Simulation summary

[r2SCAN-D4/SMD//B3LYP-D4] aqueous oxidation of the Si-As bond of SiH2(OH)-AsH2 (a cluster model of arsenic-doped silicon) by H2O2 with NH3, multi-step oxidation pathway, 3 extra explicit waters, 1 mol L⁻¹ pre-associated etchant (remark: this method missed its lab check): Gibbs energy barrier at 25 °C (largest rise from the reactants or any minimum reached first) = 37.0 kJ/mol, log10 of the Eyring rate per bond in s⁻¹ (25 °C, 1 mol/L of preassociated etchant) = 6.3
[ωB97M-V/C-PCM//B3LYP-D4] aqueous Ti(OH)F₂-OTi(OH)₃ + HF reaction (Ti–O cleavage, TiO₂ cluster model), 3 extra explicit H2O, [etchant] = 1 M, incoming ligand coordinates to the metal first (remark: this method missed its lab check; rough, as its top isn't a saddle; the metal has fewer neighbors than in many solids, so may react far more easily than its film; the metal may hold too few waters; ωB97M-V's barriers on metals are below measured ones; forms with a further bridge, which can be much lower, were left out): Gibbs energy barrier at 25 °C (largest rise from the reactants or any minimum reached first) = 82.0 kJ/mol, log10 of the Eyring rate per bond in s⁻¹ (25 °C, 1 mol/L of etchant) = -1.6
[DLPNO-CCSD(T)/CBS//B3LYP-D4 plus ωB97M-V/SMD solvation] aqueous-phase Si–H scission of SiH₂(OH)-H by the HF₂⁻ ion, 3 added explicit waters, c(etchant) = 1 mol/L, along the associative path (remark: this method missed its lab check): Gibbs energy barrier at 25 °C (largest rise from the reactants or any minimum reached first) = 60.0 kJ/mol, log10 of the Eyring rate per bond in s⁻¹ (25 °C, 1 mol/L of etchant) = 2.3
[r2SCAN-D4/SMD//B3LYP-D4] the aqueous oxidation of the Si-Ge bond of Si(OH)3-Ge(GeH3)3 (a cluster model of SiGe) by H2O2, 3 further explicit waters, etchant at 1 mol/L, multistep oxidation (remark: this method missed its lab check; ωB97M-V's barriers for Ge and SiGe are far above those from measured etch rates): Gibbs energy barrier at 25 °C (largest rise from the reactants or any minimum reached first) = 56.2 kJ/mol, log10 of the Eyring rate per bond in s⁻¹ (25 °C, 1 mol/L of etchant) = 2.9